Simulation summary

Within rev-vdW-DF2//r2SCAN+rVV10, the etch step (*Si)SiI3 + I2(g) → *SiI + SiI4(g) (I2 breaking the last Si-Si back bond; once the site has reacted with 2 HI) on dimerized Si(100)-(2×1) with one terminal Si-H bond per dimer atom (periodic slab with a lateral area of 1.18 nm²) (remark: not checked against measurements; may include the relief of strain in an etched pit) is found to have a reaction energy from separated reactants to separated products of -1.26 eV.
Within HSE06 on r2SCAN geometries, β-Ga2O3 (C2/m) with P on 8.33% of the Ga sites (3.2×10²¹ cm⁻³) (periodic array of neutral dopants, site beside 4 O, at the undoped r2SCAN lattice, site symmetry m, no spin-orbit coupling) (remark: not checked against measurements; another form is close in energy, and other methods may prefer it; the conduction band edge is ill-defined) is found to have a doping-induced shift of the lowest level of the split conduction band edge of -2.424 eV, a spectral weight carried by the lowest level arising from the conduction-band-edge splitting of 18 %, an E(2nd-lowest split CBM level, doped) − E<sub>CBM</sub>(undoped) of 0.463 eV and a spectral weight of the second-lowest sublevel of the split CBM of 76 %.
Within ωB97M-V/C-PCM//B3LYP-D4, the aqueous oxidation of the Si-H bond of Si(OSiH3)(SiH3)2-H (a cluster model of silicon's native oxide) by peracetic acid with HF (stepwise oxidation mechanism, with 3 additional explicit waters, etchant as a preformed complex at 1 M) (remark: this method missed its lab check; the change with temperature is unreliable) is found to have a log10 of the per-bond transition state theory rate in s⁻¹ at 80 °C with 1 M preformed etchant complex of -6.7.
gaseous CuMe (name: methylcopper) was studied in binary-encounter-Bethe (BEB) theory on G0W0 levels//ωB97X-D3(BJ) (remark: not checked against measurements), where its total electron-impact ionization cross section at 70 eV equals 7.39 Å², its total electron-impact ionization cross section at 100 eV equals 7.54 Å², its total electron-impact ionization cross section at 200 eV equals 6.74 Å², its total electron-impact ionization cross section at 500 eV equals 4.57 Å² and its total electron-impact ionization cross section at 1000 eV equals 2.98 Å².
Within DFT-r2SCAN, cleavage on the (0001) plane of hexagonal AlN (P6<sub>3</sub>mc, hexagonal) (wurtzite, cleavage between layers spaced by 1.90 Å, complementary Al- and N-terminated faces) is found to have an unrelaxed E<sub>sep</sub> (opening δ = 1.4 Å) of 5.830 J m-2, an unrelaxed E<sub>sep</sub> (opening δ = 1.9 Å) of 7.057 J m-2, an unrelaxed E<sub>sep</sub> (opening δ = 2.6 Å) of 7.670 J m-2 and an unrelaxed E<sub>sep</sub> (opening δ = 3.6 Å) of 7.847 J m-2.
Within DFT-PBEsol, the band of the symmetric Mo-C stretch of CH2 bonded to two Mo and O (mixed with the skeletal bend at O bonded to C and two Mo; skeletal bend at Mo bonded to C and 10 Mo; one mode per cell) at the reacting site after the step OMe* → H2C=O* + H* (earlier: OMe is adsorbed alone) on clean Mo(110) (lateral cell size 1.1 nm²) (remark: such values missed their lab check in r2SCAN+rVV10; the product may have lower forms) is found to have a harmonic vibrational frequency of 439 cm^-1.
An O atom (neighbours Ga at 1.82 Å (which has 4 O), Ga at 1.84 Å (4 O), Zn at 2.01 Å (4 O); 2.84 Å from the defect) at an O vacancy holding one H (charge +1; as H on metal; the missing O was bonded to 2 Ga and 1 Zn; nearest metals Ga at 1.8 Å, Zn at 2.0 Å, Ga at 2.8 Å, Ga at 3.5 Å and Ga at 3.6 Å) in amorphous Ga-Zn-O with Ga:Zn = 1:1 was studied in r2SCAN ΔSCF (remark: not checked against measurements; a learned potential made the glass; without the cell's charged background, about 0.2 eV higher per unit of positive charge), where its O 1s XPS binding energy shift vs. the mean over O atoms in the defect-free film equals 0.29 eV.
An N atom (bonded to 2 C and Si, and to Al of the surface; N-C 1.49 Å, N-Si 1.79 Å, N-surface Al 2.22 Å) of intact adsorbed SiMe2(NMe2)2 on amorphous Al2O3 with 7.2 F per nm² (coverage 0.90 per nm²) was studied in r2SCAN+rVV10 (remark: one small patch, and a learned potential made the glass; the surface is metastable, as it has a lower form), where its height z (z = 0 at the top heavy atom of the adsorbate-free surface) equals 1.1 Å.
A Zn atom (bonded to 4 O; 4.00 Å from the defect) at an O vacancy holding two H (charge 0; as two H on metals; the missing O was bonded to 2 Ga and 1 Zn; nearest metals Zn at 1.7 Å, Ga at 2.3 Å, Ga at 2.3 Å, Zn at 3.4 Å and Ga at 3.4 Å) in amorphous Ga-Zn-O with Ga:Zn = 1:2 was studied in HSE06 on r2SCAN geometries (remark: such values missed their lab check; a learned potential made the glass), where its zinc-67 quadrupolar coupling C_Q equals 31.6 MHz.
diffusion of the pair of substitutional Cl and a vacancy on Al sites in bulk CsCl-type RhAl was studied in DFT-PBEsol (remark: not checked against measurements), where its E<sub>m</sub> equals 2.15 eV.
Hf-site Ge (Ge<sub>Hf</sub>) in ordered Hf<sub>0.5</sub>Zr<sub>0.5</sub>O<sub>2</sub> (Pc, monoclinic) (M<sub>tot</sub> = 0 μ_B at q = 0, M<sub>tot</sub> = 1 μ_B at q = -1) was studied in DFT-r2SCAN (remark: one charge is never the lowest (negative U); one vibration describes it poorly; such values missed their lab check), where its Huang–Rhys factor on the q = 0 potential energy surface, starting from the q = -1 structure equals 39, its effective phonon energy ħΩ in charge state 0, along the 0/-1 configuration coordinate equals 38 meV and its effective phonon energy ħΩ in charge state -1, along the 0/-1 configuration coordinate equals 29 meV.
Within DFT-HSE06, a Si atom (bonded to 2 O at 1.61 to 1.62 Å, 1 Cl at 2.04 Å and 1 Si at 2.36 Å; bonded to the added Cl; 0.8 Å into the Si from the interface) at a regular Si-Si bond with added Cl (charge 0; spin moment 1 μB; 1.0 Å into the Si from the interface) in a stack of SiO<sub>2</sub>-covered Si(001) (model #2) (remark: one small model of the interface; the named bond stays whole, and another breaks) is found to have a ground-state intrinsic atomic orbital charge q<sub>IAO</sub> of Si of 1.22 e.
amorphous Si2N2O with 1.7 NH2, 3.4 OH and 3.4 NH per nm², after adsorbing 5.1 HF per nm² (1.18 nm² cell) was studied in r2SCAN+rVV10 (remark: a rebuilt layer, which a real surface needn't reach; one patch of a glass that a learned potential made; the starting surface has a lower form), where its energy of the highest occupied electronic state in the slab's upper half, with the vacuum level at zero equals -5.99 eV and its E<sub>CBM</sub> − E<sub>vac</sub> for the slab's top half equals -0.98 eV.
Within r2SCAN+rVV10 on r2SCAN geometries, interstitially incorporated Rh in amorphous Ga<sub>2</sub>O<sub>3</sub> (net charge +2, Fermi energy at midgap, cell average over ground-state sites) (remark: not checked against measurements; a learned potential made the glass) is found to have an E<sub>sol</sub> (ref. bulk Rh) of 0.30 eV and an incorporation energy relative to an isolated Rh atom of -5.49 eV.
Within LDA on r2SCAN+rVV10 geometries, a wurtzite Al<sub>0.67</sub>Sc<sub>0.33</sub>N(0001) thin-film capacitor with its top and bottom Pt(111) electrodes shorted together (8 cation planes thick, ordered alloy with zigzag chains of the rarer cation, fcc Pt strained to fit the film, abrupt single-domain model, with Sc in place of all the outermost cations at its top interface, at the top electrode) (remark: the same calculation in r2SCAN+rVV10 missed its lab check; a band edge may be pinned at the Fermi level; includes any change in the interface's bonding) is found to have an electron barrier change ΔΦ<sub>n</sub> upon polarization switching (away from the electrode minus toward it) of -0.68 eV.
gaseous PtMe3(OH) (name: hydroxotrimethylplatinum) was studied in G0W0@ωB97X-D3(BJ)//ωB97X-D3(BJ) (remark: not checked against measurements), where its binding energy of occupied level 1, counted from the highest, with levels of like energy grouped equals 8.8 eV, its binding energy of occupied level 2, counted from the highest, with levels of like energy grouped equals 9.7 eV, its binding energy of occupied level 3, counted from the highest, with levels of like energy grouped equals 9.8 eV, its binding energy of occupied level 4, counted from the highest, with levels of like energy grouped equals 10.2 eV, its binding energy of occupied level 5, counted from the highest, with levels of like energy grouped equals 10.9 eV and its binding energy of occupied level 6, counted from the highest, with levels of like energy grouped equals 12.4 eV.
Within r2SCAN+rVV10, In-substituted ZnO in the rocksalt structure (cation-site occupancy: 12.5% In, 6.25% compensating vacancies) (fully relaxed, single Zn<sub>39</sub>In<sub>6</sub>O<sub>48</sub> SQS) is found to have a mean net Bader charge of Zn of 1.33 e, a mean net Bader charge of In of 1.92 e and a mean net Bader charge of O of -1.32 e.
An O atom (bonded to 2 Ga and 2 Zn at 1.93 to 2.16 Å) in amorphous phase of In-Ga-Zn-O with 1:2:1 cation stoichiometry (quenched, defect-free, sample ID 5) was studied in HSE06 on r2SCAN geometries (remark: such values missed their lab check; a learned potential made the glass), where its C_Q (e²qQ/h) of ¹⁷O equals -1.10 MHz.
Within HSE06-D3(BJ)//r2SCAN+rVV10, the reaction H2O(g) + CH3* → OH* + CH4(g) (exchange with a surface group; the molecule's H atom bonds to the surface group's C atom, and the rest of the molecule stays on the surface) at a surface Ga atom on otherwise clean GaN(10-10) surface (adjacent N-H group, surface supercell of 1.32 nm²) (remark: not checked against measurements) is found to have a reaction energy from separated reactants to separated products of -0.74 eV.
wurtzite CdS (P63mc) with Ga on 6.25% of the Cd sites (1.2×10²¹ cm⁻³) (periodic array of neutral dopants, at the undoped r2SCAN+rVV10 lattice, no spin-orbit coupling) was studied in DFT-r2SCAN (remark: not checked against measurements), where its valence-band shift ΔE<sub>v</sub> relative to the undoped crystal, aligned at the host cores equals -0.062 eV, its Bloch character retained by the valence band edge equals 88 %, its Ga character of the VBM equals 0.2 %, its conduction-band shift ΔE<sub>c</sub> relative to the undoped crystal, aligned at the host cores equals -0.277 eV, its spectral weight P<sub>Km</sub>(k) of the conduction band edge state equals 85 % and its Ga contribution to the conduction band minimum equals 12 %.
Within harmonic transition-state theory on rev-vdW-DF2, Rh(CH<sub>2</sub>CHCH<sub>2</sub>)<sub>3</sub>* dissociation to Rh(CH<sub>2</sub>CHCH<sub>2</sub>)<sub>2</sub>(CH<sub>2</sub>CHCH)* + H* at the (100) surface of rhodium (remark: this method missed its lab check on barriers; a bond is so stretched that an adsorbate may be little more than its pieces; it probably has a faster way to split) is found to have a log10(k<sub>1</sub>/s⁻¹), forward step, T = 200 °C of 11.5, a log10(k<sub>1</sub>/s⁻¹), forward step, T = 300 °C of 11.8, a log10(k<sub>1</sub>/s⁻¹), forward step, T = 400 °C of 12.0 and a log10 k<sub>b</sub> (s⁻¹ per site, unit coverages) at 300 °C of 6.3.
Within r2SCAN+rVV10, a C atom (in C2H3O2; bonded to 3 H and C) of the adsorbed product of the step OH* + AcOH → OAc* + H2O on rutile SnO<sub>2</sub>(110) bearing terminal and bridging OH at 4.7 and 4.7 nm⁻² respectively (adsorption density 0.78 nm⁻²) (remark: the product may have lower forms) is found to have a d(C–H) of 1.09 Å, an internuclear distance of the carbon-carbon bond of 1.50 Å and a height z (z = 0 at the top heavy atom of the adsorbate-free surface) of 2.3 Å.
gaseous TiOF (name: fluorooxotitanium) was studied in binary-encounter-Bethe (BEB) theory on G0W0 levels//ωB97X-D3(BJ) (remark: not checked against measurements), where its total electron-impact ionization cross section at 10 eV equals 0.0766 Å², its total electron-impact ionization cross section at 12 eV equals 0.279 Å², its total electron-impact ionization cross section at 15 eV equals 1.06 Å², its total electron-impact ionization cross section at 20 eV equals 2.50 Å², its total electron-impact ionization cross section at 30 eV equals 4.41 Å² and its total electron-impact ionization cross section at 50 eV equals 6.19 Å².
the gas-phase dissociation Al(CH2tBu)Cl2 → Al(CH2tBu)Cl + Cl was studied in CCSD(T)//ωB97X-D3(BJ) (remark: not checked against measurements), where its 0 K bond dissociation energy equals 5.09 eV.